Simulation summary

crystal, symmetry, method, remark, ΔE_mix vs. C2/m SrCaAg and C2/m SrCaMg [meV/atom]
triclinic Sr4Ca4Mg3Ag, No. 1, vdW-DF-cx, doubtful: it includes the strain energy of another functional's geometry, 19.79